{"compound": "NiMn₁₀N₈", "space_group": "C2/m, No. 12", "method": "r2SCAN", "formation energy [eV/atom]": -0.50}
{"compound": "Mg₄Ag", "space_group": "R3̄m, No. 166", "method": "r2SCAN", "absorption of a small sphere in water (400 to 700 nm) [μm²/μm³]": 6.1, "absorption of a small sphere in water (700 to 1350 nm) [μm²/μm³]": 0.99}
{"compound": "Ag₄InBi", "space_group": "F4̄3m, No. 216", "method": "r2SCAN", "nearest neighbours (Ag–Ag) [Å]": 2.80, "nearest neighbours (Ag–Bi) [Å]": 3.29, "nearest neighbours (Ag–In) [Å]": 3.29}
{"compound": "La₃Ni₈Rh", "space_group": "R3̄m, No. 166", "method": "r2SCAN", "formation energy [eV/atom]": -0.33}